A Ti vacancy next to an interstitial C atom in orthorhombic TiSi2 (titanium disilicide) (space group Cmcm) was studied in RPBE + defect scattering theory (remark: not checked against measurements; only metastable, as the same atoms are lower as a pair), where its Δρ_0,avg/c in the dilute limit equals 60.7 μΩ cm per at.%.